First-principles data

Compound  Space group  System  Functional  Remark  Surface energy [J/m2]
Hf2GaN  R-3m  (11-20) surface, 4.8 Å film  PET-MAD-S 1.6 (machine-learned potential)  -  2.12
monoclinic Ca₃Ga₄Si₂  C2/m  (110) slab, t_film = 7.8 Å  HSE06  doubtful: it includes the strain energy of another functional's geometry  1.08
HgGeSe  Pmn21  (100) surface, 11.6 Å film  PBEsol  -  0.26
tetragonal ordered Hf₀.₅Zr₂.₅Ru₂  P4/mmm  (110) slab, t_film = 6.9 Å  MACE-MPA-0 (machine-learned potential)  -  1.80
monoclinic Ti₂VC₂  C2/m  (001) slab, t_film = 16.6 Å  HSE06  doubtful: it includes the strain energy of another functional's geometry  2.56
tetragonal Cu₃SbTe₄  I4̄2m  (100) slab, t_film = 9.0 Å  HSE06  doubtful: it includes the strain energy of another functional's geometry  0.47
trigonal ordered Al₀.₅Ga₀.₅N  P3m1  (112̄0) slab, t_film = 6.3 Å  LDA  doubtful: it includes the strain energy of another functional's geometry  2.31
rhombohedral PdNi₆  R3̄m  (112̄0) slab, t_film = 5.0 Å  MEAM (force field)  -  1.89
tetragonal BaFe₂Se₄  I4/m  (101) slab, t_film = 4.3 Å  r²SCAN  not the ground state; doubtful  0.42
monoclinic Y₆GaTe₅  C2/m  (010) slab, t_film = 19.2 Å  r²SCAN  -  0.69
tetragonal Fe₅Co₃  I4/mmm  (100) slab, t_film = 9.9 Å  r²SCAN  -  2.71
tetragonal Ti₃Co₂Al  P4/mmm  (110) slab, t_film = 6.0 Å  MACE-MPA-0 (machine-learned potential)  -  1.81
AuCu5  P-62m  (10-10) surface, 11.7 Å film  PBEsol  -  1.72
rhombohedral SrGe₂  R3̄m  (112̄0) slab, t_film = 4.1 Å  LDA  doubtful: it includes the strain energy of another functional's geometry  0.73
trigonal Al₄PAsSb₂  P3m1  (112̄0) slab, t_film = 6.2 Å  r2SCAN+SOC  doubtful: it includes the strain energy of another functional's geometry  0.64
monoclinic PtSn₂  P2₁/c  (100) slab, t_film = 12.1 Å  HSE06  doubtful: it includes the strain energy of another functional's geometry  0.86
Ni2CuAl  I4/mmm  (100) surface, 5.6 Å film  LDA  doubtful: it includes the strain energy of another functional's geometry  2.37
orthorhombic Pb₂O₃  Pnma  (001) slab, t_film = 5.9 Å  mBEEF  doubtful: it includes the strain energy of another functional's geometry  0.21
cubic MnRuIrGe  F4̄3m  (110) slab, t_film = 6.3 Å  HSE06  doubtful: it includes the strain energy of another functional's geometry  1.96
tetragonal AgInSn₂  P4/mmm  (110) slab, t_film = 4.7 Å  optB88-vdW  doubtful: it includes the strain energy of another functional's geometry  0.45
hexagonal YAgAl  P6̄m2  (112̄0) slab, t_film = 11.4 Å  PBEsol  doubtful: the cells may differ in a second way, such as a distortion that only some of them made, so their differences needn't come from the stated change  1.37
tetragonal SrSiAs₂  I4̄2d  (110) slab, t_film = 7.5 Å  r²SCAN  -  0.55
Sc3HfSn2C2  P3m1  (11-20) surface, 8.3 Å film  r²SCAN  -  1.79
tetragonal Cr₃B₂  P4/mbm  (101) slab, t_film = 8.9 Å  LDA  doubtful: it includes the strain energy of another functional's geometry  4.25